DFT results

At the PBEsol level, a (11-20)-oriented SnGe2SeTe2 surface (space group P3m1, No. 156) (4.2 Å film) shows an electron affinity of 4.0 eV.
According to PBE+D3(BJ), a 2D form of Sn2S3Se (space group Cm, No. 8) (1 layer) (remark: doubtful) has an electron affinity of 5.3 eV.
At the LDA level, a 2D form of Sb4Se3Te3 (space group Cm, No. 8) (1 layer) (remark: doubtful) shows an electron affinity of 4.8 eV.
According to SCAN, the (010) surface of In3PAsSb (space group Cm) (6.5 Å film) has an electron affinity of 4.4 eV.
At the PBE level, a (010)-oriented InCuSSe surface (space group Cc, No. 9) (4.0 Å film) shows an electron affinity of 4.0 eV.
When CuGaSe2 (I-42d) is measured, the electron affinity is 4 eV. According to PBE, a (110)-oriented chalcopyrite copper gallium selenide surface (6.0 Å film) has an electron affinity of 4.6 eV.
At the PBEsol level, the (11-20) surface of CdHg2Se3 (space group P3m1) (8.7 Å film) shows an electron affinity of 4.7 eV.
At the HSEsol level, a (11-20)-oriented SiGe surface (space group P-3m1, No. 164) (11.9 Å film, hydrogen-capped) shows an electron affinity of 3.4 eV.